Simulation summary

When a Ga atom (bonded to 4 O; 3.62 Å from the defect) at an O vacancy holding one H (charge -1; as H on metal; the missing O was bonded to 2 In, 1 Ga and 1 Zn; nearest metals Zn at 1.8 Å, Ga at 1.9 Å, In at 2.0 Å, In at 2.6 Å and In at 3.8 Å) in a-InGaZnO4 (low density, 5.24 g/cc) is calculated with HSE06 on r²SCAN geometries (remark: such values missed their lab check; a learned potential made the glass; it may ionize in a larger cell; metals trap two of the electrons, and in HSE06 such forms are almost never as stable as charge +1), the quadrupole coupling C_Q of ⁷¹Ga is 33.5 MHz.